Calculated properties

Calculations on Sr2ScTaO6 (space group P21/c) with G0W0 with spin-orbit coupling yield a theoretical E_gap of 5.7 eV.
Calculations on Au(NO2)(NO3)4 (space group P2_1/c, no. 14) with r2SCANh yield a static dielectric constant κ of 4.